First-principles data

PtRb₂As₂ in Cmcm by HSE06 with spin-orbit coupling => excess of the least direct gap over the band gap with spin-orbit coupling in HSE06 0.02 eV